Computed values

formula & symmetry & case & functional & remark & result \\
\hline
wurtzite AlN with Sr on 8.33% of the cation sites and Zr on 8.33% of the cation sites & - & stress-free, one quasi-random Al40Sr4Zr4N48 cell & r²SCAN+rVV10 & - & mass per unit volume 3.735 g/cm³; effective IR-active phonon frequency for E ⊥ c 588 cm^-1; effective polar phonon frequency along the c axis 514 cm^-1 \\
Bi-doped m-Hf$_{0.5}$Zr$_{0.5}$O$_2$ (P21/c), 18.8 cat% Bi, with 4.69% compensating O vacancies & - & 0 GPa, Hf$_{13}$Zr$_{13}$Bi$_6$O$_{61}$ quasirandom supercell, single configuration & r²SCAN+rVV10 & - & mass per unit volume 8.171 g/cm³; effective polar phonon frequency 311 cm^-1 \\
monoclinic (P21/c) HfO2 with La on 12.5% of the cation sites and compensating vacancies on 3.12% of the O sites, with the dopants clustered on neighbouring sites & - & no applied stress or strain, modeled with a Hf$_{28}$La$_4$O$_{62}$ cell & r²SCAN+rVV10 & - & mass per unit volume 9.535 g/cm³; effective polar phonon frequency 295 cm^-1 \\
solid Ti(C18H15As)Cl4 (C18H15As has SMILES c1ccc([As](c2ccccc2)c2ccccc2)cc1) & - & molecular solid crystallizing in P21/c, primitive cell containing 4 formula units & rev-vdW-DF2 & - & volumetric mass density 1.657 g/cm³; lattice parameter (unique axis) 11.362 Å \\
charge-compensated wurtzite AlN with 4.17% of the cation sites and 4.17% of the N sites vacant & - & no applied stress or strain, modeled with an Al$_{46}$N$_{46}$ cell & r²SCAN+rVV10 & - & mass per unit volume 3.101 g/cm³; effective IR-active phonon frequency for E ⊥ c 669 cm^-1; effective polar phonon frequency along the c axis 548 cm^-1 \\
Ce-substituted Pca2₁ ZrO$_2$, 6.25% of cation sites & - & (001) thin film under 0% biaxial strain, one quasirandom Zr$_{30}$Ce$_2$O$_{64}$ supercell & r²SCAN+rVV10 & - & mass per unit volume 6.100 g/cm³; effective polar phonon frequency 297 cm^-1 \\
wurtzite ZnO co-doped with Li (25% of cation sites) and Ga (25% of cation sites) & - & 0 GPa, Zn$_{24}$Li$_{12}$Ga$_{12}$O$_{48}$ quasirandom supercell, single configuration & r²SCAN+rVV10 & - & mass per unit volume 5.028 g/cm³; effective IR-active phonon frequency for E ⊥ c 388 cm^-1; effective polar phonon frequency along the c axis 382 cm^-1 \\
La/F co-substituted tetragonal Hf$_{0.5}$Zr$_{0.5}$O$_2$ of space group P42/nmc, with La on 6.25% of cation sites and F on 3.12% of anion sites & - & 0 GPa, Hf$_{15}$Zr$_{15}$La$_2$O$_{62}$F$_2$ quasirandom supercell, single configuration & r²SCAN+rVV10 & - & mass per unit volume 8.146 g/cm³; effective polar phonon frequency 183 cm^-1 \\
wurtzite Zn0.67Mg0.33O with S on 2.08% of the anion sites & - & stress-free, one quasi-random Zn32Mg16O47S cell & r²SCAN+rVV10 & - & mass per unit volume 4.772 g/cm³; effective IR-active phonon frequency for E ⊥ c 438 cm^-1; effective polar phonon frequency along the c axis 403 cm^-1 \\
wurtzite AlN co-doped with Be (8.33% of cation sites) and Sn (8.33% of cation sites) & - & 0 GPa, Al$_{40}$Be$_4$Sn$_4$N$_{48}$ quasirandom supercell, single configuration & r²SCAN+rVV10 & - & mass per unit volume 3.724 g/cm³; effective IR-active phonon frequency for E ⊥ c 630 cm^-1; effective polar phonon frequency along the c axis 577 cm^-1 \\
scandium-doped wurtzite GaN (8.33% of cation sites) & - & (0001) thin film under +2% biaxial strain, one quasirandom Ga$_{44}$Sc$_4$N$_{48}$ supercell & r²SCAN+rVV10 & - & mass per unit volume 5.717 g/cm³; effective IR-active phonon frequency for E ⊥ c 524 cm^-1; effective polar phonon frequency along the c axis 496 cm^-1 \\
wurtzite GaN co-doped with Ca (16.7% of cation sites) and Hf (16.7% of cation sites) & - & (0001) thin film under +2% biaxial strain, one quasirandom Ga$_{32}$Ca$_8$Hf$_8$N$_{48}$ supercell & r²SCAN+rVV10 & - & mass per unit volume 6.158 g/cm³; effective IR-active phonon frequency for E ⊥ c 471 cm^-1; effective polar phonon frequency along the c axis 407 cm^-1 \\
O-deficient orthorhombic Pca2_1 ZrO$_2$ with uncompensated vacancies on 1.56% of the O sites & - & +2% biaxially strained (111) film, modeled with a cell of Zr$_{32}$O$_{63}$ & r²SCAN+rVV10 & - & mass per unit volume 5.886 g/cm³; effective polar phonon frequency 287 cm^-1 \\
amorphous phase of Mo$_{65}$O$_{35}$ & - & from a melt-quench simulation & DFT-PBEsol & a learned potential made the glass & gravimetric density 8.59 g/cm³ \\
ruthenium & P6$_3$/mmc & randomly distributed N interstitials, defect-to-lattice-site ratio 3.1:100 & DFT-PBEsol & - & mass per unit volume 12.5 g/cm³; volume change relative to the perfect crystal with the same number of lattice sites (uncertainty at least 0.5 percentage points) 1.8 % \\
t-ZrO$_2$:Al (P42/nmc) with 6.25% Al on the cation sublattice and 1.56% charge-compensating V_O on the O sublattice & - & coherent with the (111) plane of the polar phase at 0% biaxial strain, in its own most stable orientation, one SQS supercell (Zr$_{30}$Al$_2$O$_{63}$) & r²SCAN+rVV10 & - & mass per unit volume 5.877 g/cm³; effective polar phonon frequency 223 cm^-1 \\
titanium disilicide & Cmcm & randomly located silicon vacancy defects (V_Si), Si-site fraction 5%, overall site fraction 3.0/100 & DFT-PBEsol & - & mass per unit volume 4.06 g/cm³; volume change relative to the perfect crystal with the same number of lattice sites (uncertainty at least 0.5 percentage points) -0.8 % \\
aluminum and phosphorus co-doped Hf$_{0.5}$Zr$_{0.5}$O$_2$, monoclinic P21/c polymorph, 9.38% and 9.38% of cation sites respectively & - & 0 GPa, Hf$_{13}$Zr$_{13}$Al$_3$P$_3$O$_{64}$ quasirandom supercell, single configuration & r²SCAN+rVV10 & - & mass per unit volume 7.133 g/cm³; effective polar phonon frequency 335 cm^-1 \\
baddeleyite-type (P21/c) ZrO$_2$ with 3.12% of O sites left empty and no charge compensation of the vacancies & - & no applied stress or strain, modeled with a Zr$_{32}$O$_{62}$ cell & r²SCAN+rVV10 & - & mass per unit volume 5.812 g/cm³; effective polar phonon frequency 354 cm^-1 \\
solid Cu2(C8H18Si2)2(C2O4) (C8H18Si2 has SMILES C[Si](C)(C)C#C[Si](C)(C)C, C2O4 has SMILES O=C([O-])C(=O)[O-]) & - & molecular solid crystallizing in C2/c, primitive cell containing 2 formula units & rev-vdW-DF2 & - & volumetric mass density 1.407 g/cm³; lattice parameter (unique axis) 9.404 Å \\
Hf$_{0.5}$Zr$_{0.5}$O$_2$ in space group Pca2₁ (No. 29) & - & (111) thin film under -1% biaxial strain, one quasirandom Hf$_{16}$Zr$_{16}$O$_{64}$ supercell & r²SCAN+rVV10 & - & mass per unit volume 8.369 g/cm³; effective polar phonon frequency 318 cm^-1 \\
t-Hf$_{0.5}$Zr$_{0.5}$O$_2$:La (P42/nmc) with 6.25% La on the cation sublattice and 1.56% charge-compensating V_O on the O sublattice & - & coherent with the (111) plane of the polar phase at 0% biaxial strain, in its own most stable orientation, one SQS supercell (Hf$_{15}$Zr$_{15}$La$_2$O$_{63}$) & r²SCAN+rVV10 & the tetragonal cell is distorted, and is tetragonal only on average & mass per unit volume 8.105 g/cm³; effective polar phonon frequency 217 cm^-1 \\
La-doped m-HfO$_2$ (P21/c), 6.25 cat% La, with 1.56% compensating O vacancies & - & coherent with the (111) plane of the polar phase at +1% biaxial strain, in its own most stable orientation, one SQS supercell (Hf$_{30}$La$_2$O$_{63}$) & r²SCAN+rVV10 & - & mass per unit volume 10.323 g/cm³; effective polar phonon frequency 328 cm^-1 \\
polar Pca2₁ phase of ZrO$_2$ with 12.5 cat.% B and compensating vacancies on 3.12% of O sites & - & 0 GPa, Zr$_{28}$B$_4$O$_{62}$ quasirandom supercell, single configuration & r²SCAN+rVV10 & the polar phase is strongly distorted & mass per unit volume 5.518 g/cm³; effective polar phonon frequency 306 cm^-1 \\